Computed values

## a-InZnO (In:Zn = 1:5), O atom (of a hydroxyl; neighbours Zn at 2.07 Å (which has 4 O), Zn at 2.08 Å (4 O), In at 2.30 Å (5 O); H at 0.973 Å; 0.97 Å from the defect) at an O vacancy holding two H (charge +2; as one H on metal and a hydroxyl; the missing O was bonded to 3 In; nearest metals In at 2.1 Å, In at 2.2 Å, In at 2.9 Å, Zn at 3.5 Å and In at 3.6 Å)
LAK on r2SCAN geometries results
remark: such values missed their lab check; a learned potential made the glass
quadrupole coupling C_Q of ¹⁷O: -5.66 MHz
field-gradient asymmetry η: 0.34

## gas-phase reaction Hf(CH3O)(MeCp)2(CH3) → Hf(cyclo[C(CH2)CHCHCHCH])(MeCp)(CH3) + CH3OH
rev-vdW-DF2//PBE0-D3(BJ) results
remark: the same calculation in ωB97M-V missed its lab check on main-group barriers; the saddle lies below the separated products
activation enthalpy at 298 K (one step): 180.0 kJ/mol

## O3 adsorbed on bare TiN(111), ending in Ti, coverage 1.08 per nm², reacted: split into 3 × O (on Ti), 2 O-O bonds opened
r2SCAN+rVV10 results
remark: may include a change of the slab's magnetic state; the slab's magnetism is unchecked; the slab's magnetism is probably much exaggerated
shortest bond from adsorbate O to surface Ti: 1.93 Å

## the reaction HI* + O* → OH* + I* on Rh(111)
rev-vdW-DF2 results
remark: this method missed its lab check; a lower minimum lies just before the saddle; the top lies below the separated reactants or products
activation barrier from the separately adsorbed reactants: -0.06 eV

## amorphous Ta₂O₅ with 4.7×10¹⁴ OH/cm², H2 adsorbed on a full inhibitor layer of butylphosphonic acid (bound by BuPO3H2 + OH* → PC4H10O3* + H2O; 4.7 per nm²), surface cell area 1.27 nm²
optB88-vdW//r2SCAN+rVV10 results
remark: r2SCAN+rVV10 missed its lab check on layers' densities and losses; one patch of a glass that a learned potential made; the reference surface relaxed to a lower form; the slab has a lower form
molecular adsorption energy (negative if bound): -0.20 eV

## amorphous TiO2 with 4.1 OH per nm², tetrakis(dimethylamido)titanium adsorbed on a full inhibitor layer of butanethiol (bound by BuSH + OH* → C4H9S* + H2O; 2.7 per nm²), 1.46 nm² cell
transition-state theory on HSE06-D3(BJ)//r2SCAN+rVV10 results
remark: not checked against measurements; one patch of a glass that a learned potential made; with estimated vibrations
Arrhenius activation energy of molecular desorption (250 °C): 1.41 eV
log10 of the rate constant of molecular desorption in s⁻¹ (150 °C): 7.4
log10 of the rate constant of molecular desorption in s⁻¹ (250 °C): 10.7
log10 of the rate constant of molecular desorption in s⁻¹ (350 °C): 12.9

## loss of one F atom from adsorbed SiF₄ to the Co/Si-terminated CoSi(100) surface, leaving SiF₃* and F*
harmonic transition-state theory on rev-vdW-DF2 results
remark: this method missed its lab check on barriers; DFT didn't follow the whole path
log10 of the forward rate constant in s⁻¹ (200 °C): 3.0
log10 of the forward rate constant in s⁻¹ (300 °C): 4.5
log10 of the forward rate constant in s⁻¹ (400 °C): 5.6
log10 of the backward rate constant in s⁻¹ (300 °C, per site at unit coverages): -0.7
log10 of the reaction probability per collision from the gas (300 °C): -8.6

## a-SiO₂ with OH coverage of 4.1 nm⁻², Cl atom (bonded to Hf; accepting an H bond from O; one of 4 alike) of intact adsorbed HfCl4, θ = 0.69 nm⁻²
r2SCAN ΔSCF on r2SCAN+rVV10 geometries results
remark: its lab check passed, but had no case like this; one small patch, and a learned potential made the glass; the surface is metastable, as it has a lower form
core-level Cl 2p3/2 binding energy (from the vacuum level of the adsorbate-free surface, calibrated to one measured line): 204.17 eV

## gas-phase DEA channel Cu(NH₂)₂ + e⁻ → Cu(NH₂) + NH₂⁻
B2GP-PLYP-D3(BJ)//ωB97X-D3(BJ) results
remark: not checked against measurements; the double hybrid and the other functionals disagree
thermochemical threshold energy at 0 K: 1.26 eV

## Ag in place of one Al atom in the top plane of the Al-terminated Al3Ta(110) surface
rev-vdW-DF2 results
remark: this method missed its lab check on pure metals
substitution energy (Ag taken from solid Ag, Al returned to solid Al): 0.50 eV
segregation energy (from the like site 5.3 Å deep, negative if this site is favored): -0.42 eV

## an isolated pair of neutral Ca and Mo atoms, lowest electronic state found, relative to the separate atoms
scalar-relativistic Hartree-Fock results
remark: not checked against measurements
interaction energy (1.2 Å apart): 58.00 eV
interaction energy (1.3 Å apart): 39.97 eV
interaction energy (1.4 Å apart): 27.73 eV
interaction energy (1.5 Å apart): 19.55 eV
interaction energy (1.6 Å apart): 14.17 eV
interaction energy (1.8 Å apart): 8.212 eV

## C–Au pair (neutral atoms, isolated), state: lowest found, energy reference: free atoms
scalar-relativistic MP2 results
remark: not checked against measurements
interaction energy (1.1 Å apart): 25.62 eV
interaction energy (1.2 Å apart): 13.53 eV
interaction energy (1.3 Å apart): 6.116 eV
interaction energy (1.4 Å apart): 1.679 eV
interaction energy (1.5 Å apart): -0.852 eV
interaction energy (1.6 Å apart): -2.189 eV